DFT results

According to DFT-PBEsol, Sr3NbSn2O9 [P-3m1] (on the lattice of Ba3NbSn2O9) has a min. optical phonon freq. at Γ (imag. as negative) of -145.2 cm-1. According to DFT-PBEsol, Cd3PBrI2 [Pm] (same cell size and shape as Cd3PClI2) has a min. optical phonon freq. at Γ (imag. as negative) of 23.24 cm-1.